orthorhombic Zr3NbN2 in Amm2 by r2SCAN -> electronic density of states near the Fermi level (within about 0.2 eV) 0.393 states/eV per atom, direction-averaged Drude plasma frequency 3.807 eV, ⟨ρλ⟩ (orientational average) 16.89 10⁻¹⁶ Ω m²
NbMoN2 in Pmc21 by AM05 -> electronic density of states near the Fermi level (within about 0.2 eV) 0.393 states/eV per atom
WGe2 in I4/mmm, -1% uniaxial strain along [110] by optB88-vdW -> electronic density of states near the Fermi level (within about 0.2 eV) 0.326 states/eV per atom, ⟨vF⟩ 4.567 10⁵ m/s, strain-induced change in total energy 1.620 meV atom⁻¹, uniaxial stress (+ tensile, − compressive) -3.375 GPa
tetragonal VCrNi8 in P4/m by PBEsol (remark: doubtful: the average over energy may be far from the value at the Fermi level itself, and can even change the other way) -> electronic density of states near the Fermi level (within about 0.2 eV) 1.306 states/eV per atom
monoclinic Cu2VTeS3 in Cm, -0.75% biaxial strain in the (001) plane by LDA -> electronic density of states near the Fermi level (within about 0.2 eV) 0.561 states/eV per atom
hexagonal Y3Pt2NiGa3 in P-62m by r²SCAN-L (remark: doubtful) -> electronic density of states near the Fermi level (within about 0.2 eV) 0.720 states/eV per atom
rhombohedral Lu2Rh3Ge in R-3m by HSE06 -> electronic density of states near the Fermi level (within about 0.2 eV) 0.447 states/eV per atom
tetragonal TaNb3Se2 in P4mm, -1.5% biaxial strain in the (001) plane by vdW-DF-cx -> electronic density of states near the Fermi level (within about 0.2 eV) 0.697 states/eV per atom, strain-induced change in total energy 9.354 meV atom⁻¹, ⟨σ∥⟩ (tension positive) -5.165 GPa